First-principles data

HSE gives Ga$_{2}$BaGeO$_{6}$ [R-3] (R-3 ordering, 33% unlike pairs) a ΔE relative to the R-3 ordered structure (67% unlike pairs) of 83.02 meV atom⁻¹.